[r²SCAN+rVV10] Cs2Y6N2Te7 (C2/m): energy above the convex hull = 0.0 meV per atom, cohesive energy = 4.99 eV atom⁻¹, calculated density = 5.18 g/cm^3, ΔH_f (incl. SOC) = -1.766 eV atom⁻¹
[r²SCAN] Rb2ZrH6 (Ama2): hole effective mass along [100] = 1.1 mₑ, effective mass of holes in the b direction = 1.5 mₑ, m_h* (∥ c) = 4.7 mₑ